Calculated properties

Within r2SCAN, an interfacial Si dangling bond with two Si and one Ge neighbours at HfO₂/SiO₂ on Si₀.₇₅Ge₀.₂₅(001) coherently strained to Si (0.4 Å into the Si0.75Ge0.25 from interface 1, the upper (001) face of Si0.75Ge0.25 against SiO2, total charge 0, reaction: Si-H + HF → Si-F + H2) (remark: one path at one site in one model; only H's modes are counted; not checked against measurements) is found to have a zero-point correction to the forward barrier (with hydrogen) of -0.107 eV, a zero-point correction to the forward barrier (with deuterium) of -0.075 eV, a zero-point correction to the reverse barrier (with hydrogen) of -0.021 eV, a zero-point correction to the reverse barrier (with deuterium) of -0.015 eV, a zero-point correction to the reaction energy (with hydrogen) of -0.086 eV and a zero-point correction to the reaction energy (with deuterium) of -0.061 eV.
V_O near the SiO₂/Si(001) interface, model 3 (2.0 Å into the amorphous SiO2 from interface 1, total charge +1, reaction: among the atoms of Si-H-Si, a step that breaks Si-H and forms Si-Si and O-H) was studied in r2SCAN (remark: one path at one site in one model; a more direct path may be much lower; the products have a lower arrangement; only H's modes are counted; not checked against measurements), where its zero-point correction to the forward barrier (with hydrogen) equals -0.072 eV, its zero-point correction to the forward barrier (with deuterium) equals -0.051 eV, its zero-point correction to the reverse barrier (with hydrogen) equals -0.169 eV, its zero-point correction to the reverse barrier (with deuterium) equals -0.119 eV, its zero-point correction to the reaction energy (with hydrogen) equals 0.097 eV and its zero-point correction to the reaction energy (with deuterium) equals 0.068 eV.